[HSE06] LiFeSiO4 (Pc), neutral O vacancy (site 2 of 4), 28-atom cell (remark: doubtful): calculated widest band gap in the vicinity of the Fermi level = 2.015 eV
[LDA] CsY2F7 (Cmmm): calculated widest band gap in the vicinity of the Fermi level = 6.571 eV, calculated energy separation between the highest filled and lowest empty states = 6.571 eV
[HSE06] CdZn2S2Se (Cm), indium dopant on a cadmium site (In_Cd) (next to 4 S), 1 of 6 replaced: calculated widest band gap in the vicinity of the Fermi level = 1.807 eV, calculated energy separation between the highest filled and lowest empty states = 0.000 eV
[PBEsol] LiScC2O6 (R-3), neutral O vacancy, 30-atom cell: calculated widest band gap in the vicinity of the Fermi level = 2.587 eV, calculated energy separation between the highest filled and lowest empty states = 2.587 eV
[r²SCAN] MgZn5S5Se (Pm), Au substituting for Zn (site 3 of 5), 1 in 20: calculated widest band gap in the vicinity of the Fermi level = 2.019 eV, calculated energy separation between the highest filled and lowest empty states = 0.062 eV
[HSE06] Mg2HfTiN4 (P2/m): calculated widest band gap in the vicinity of the Fermi level = 1.591 eV, calculated energy separation between the highest filled and lowest empty states = 1.591 eV
[HISS] KB2SbO6 (R-3), titanium dopant on an antimony site (Ti_Sb), 1 of 4 replaced: calculated widest band gap in the vicinity of the Fermi level = 5.095 eV, calculated energy separation between the highest filled and lowest empty states = 0.488 eV, total spin magnetic moment of the cell = 1 μ_B, highest spin moment of any atom = 0.118 μ_B
[DSH] Rb2ThAg2Se4 (C2/m): calculated widest band gap in the vicinity of the Fermi level = 2.478 eV, calculated energy separation between the highest filled and lowest empty states = 2.478 eV
[revPBE0] γ-Li3PS4: calculated widest band gap in the vicinity of the Fermi level = 4.784 eV, calculated energy separation between the highest filled and lowest empty states = 4.784 eV
[r²SCAN] MgCd2Zn3Se6 (Cm): calculated widest band gap in the vicinity of the Fermi level = 1.653 eV, calculated energy separation between the highest filled and lowest empty states = 1.653 eV
[TPSSh] Fr2ZnF4 (I4/mmm): calculated widest band gap in the vicinity of the Fermi level = 5.581 eV, calculated energy separation between the highest filled and lowest empty states = 5.581 eV
[HSE06] ordered In0.25Ga0.75As (Pmm2), neutral interstitial copper (Cu_i), 32 atoms per supercell: calculated widest band gap in the vicinity of the Fermi level = 0.834 eV, calculated energy separation between the highest filled and lowest empty states = 0.000 eV [expt.: In0.25Ga0.75As (alloy, F-43m): band gap 1.18 eV (film, strained on GaAs, optical measurement)]
[r²SCAN-L] K3CaHP2O8 (C2/m): calculated widest band gap in the vicinity of the Fermi level = 5.345 eV, calculated energy separation between the highest filled and lowest empty states = 5.345 eV
[HSE06] MgCdSn2As4 (I-4), zinc dopant on a cadmium site (Zn_Cd), 1 of 8 replaced: calculated widest band gap in the vicinity of the Fermi level = 0.874 eV, calculated energy separation between the highest filled and lowest empty states = 0.874 eV
[HSE06] ordered Ga0.25Al0.75As (P3m1): calculated widest band gap in the vicinity of the Fermi level = 1.918 eV, calculated energy separation between the highest filled and lowest empty states = 1.918 eV [expt.: Ga0.25Al0.75As (alloy, F-43m): band gap 2.0 eV (300 K, indirect, Schottky barrier photoresponse)]
[DD-PBE0] FrRuF6 (R-3m), neutral interstitial copper (Cu_i), 24 atoms per supercell: calculated widest band gap in the vicinity of the Fermi level = 4.903 eV, calculated energy separation between the highest filled and lowest empty states = 4.903 eV, total spin magnetic moment of the cell = 8 μ_B, highest spin moment of any atom = 2.011 μ_B